DFT results

[PBEsol + Landauer transport] twin boundary on (212) in C11b MoSi₂ (remark: the same calculation in r2SCAN missed its lab check on pure metals' clean boundaries; sensitive to the cell, as the crystal has few channels): area-specific resistance = 11.2 fΩ m², 1 − T̄ (T̄ = mean electron transmission probability) = 60.6 %, Landauer–Büttiker conductance per unit area = 0.05402 ×10¹⁵ S/m²